Calculated properties

Crystal, Symmetry, Theory, Remark, top zone-centre optical mode [cm^-1]
CrVMo2O6, R3, r2SCAN+U, without LO-TO splitting, 645
Ba2SiTe4, P21/m, r2SCAN+rVV10, without LO-TO splitting, 363
vanadomalayaite (VCaSiO₅), -, r2SCAN+U, has imaginary modes; without LO-TO splitting, 982
InBF₄ (indium(I) tetrafluoroborate), Pmn2₁, r2SCAN meta-GGA, has imaginary modes; without LO-TO splitting, 1061
CaYAlO₄ (CALYO), I4mm, r2SCAN meta-GGA, without LO-TO splitting, 810
InMg₃, P6₃/mmc, r2SCAN meta-GGA, without LO-TO splitting, 255
Ag₂TeO₅, Cc, r2SCAN meta-GGA, without LO-TO splitting, 757
Ca2CdP2, Cmc21, r2SCAN meta-GGA, without LO-TO splitting, 295
Ca2ZnMoO6, P21/c, r2SCAN meta-GGA, without LO-TO splitting, 788
HgGeSe, P3m1, r2SCAN+rVV10, without LO-TO splitting, 272
Ag₃NaS₂, Fd-3m, r2SCAN meta-GGA, without LO-TO splitting, 292
In₅Y₃O₁₂, Ia-3d, r2SCAN meta-GGA, without LO-TO splitting, 686